DFT results

Formula; Symmetry; System; Method; Remark; Binding energy to the dislocation (positive = attractive) for a mid-gap Fermi level, charge state 0 at the core and +1 in the bulk [eV]; Eb to the dislocation (q = +1, Eb > 0 attractive) [eV]; Eb to the dislocation (q = 0, Eb > 0 attractive) [eV]; Eb to the dislocation (q = -1, Eb > 0 attractive) [eV]
cubic Si (silicon); No. 227; Rh on Si's site at the Frank partial of interstitial type, Burgers vector 1/3⟨111⟩, line along ⟨110⟩, fault plane (111), core structure: 5/7 ring, with every atom fourfold, one defect per 15.4 Å of line; HSE06 on r2SCAN geometries; the same calculation in r2SCAN missed its lab check; 1.44; 1.24; 1.45; 1.56